crystal; case; functional; remark; log10 of the rate constant in s⁻¹ at 100 °C; log10 of the rate constant in s⁻¹ at 200 °C; log10 of the rate constant in s⁻¹ at 300 °C; log10 of the rate constant in s⁻¹ at 400 °C
OH-terminated amorphous SiO2 (4.1 OH/nm²); "reaction O-H* + (O)2AlEt* → (O)3Al* + C2H6 (later ligand exchange; following O-H* + AlEt3 → O-AlEt2* + C2H6 and then O-H* + O-AlEt2* → (O)2AlEt* + C2H6; the grafted Al is bonded to two O of the surface), 1.45 nm² cell"; transition-state theory on ωB97M-V//r2SCAN+rVV10 with a CCSD(T) cluster correction; "r2SCAN+rVV10 missed its lab check on barriers; may be largely strain; one patch of a glass that a learned potential made"; -7.7; -3.5; -0.7; 1.3